Computed values

formula & space group & case & theory & result & expt. \\
\hline
tetragonal PdO & - & - & HSE06 & computed smallest direct band-gap energy E$_g$,dir 0.97 eV; D$_{calc}$ 8.21 g cm⁻³ & band gap = 1.0 eV, density = 8.3 g/cm³ \\
HgTiSe$_2$ & P$\bar{3}$m1 & - & r²SCAN+rVV10 & computed band gap E$_g$ 0.00 eV & - \\
PtGeTe & P2$_1$3 & carriers: electrons & HSE06 with spin-orbit coupling where it matters, at 300 K & conduction-band DOS effective mass from HSE06 1.38 m_0 & - \\
LuBi$_3$O$_6$ (111) & P2/c & - & r²SCAN & E$_{surf}$ 0.39 J/m^2 & - \\